r²SCAN+rVV10 predicts that carborundum (space group Pbam) has a bulk modulus of 225 GPa. When SiC (phase not stated) is measured, the bulk modulus is 221 GPa.
r²SCAN gives CsTa13GaBi4 (space group Pmmm, orthorhombic) a bulk modulus of 59 GPa.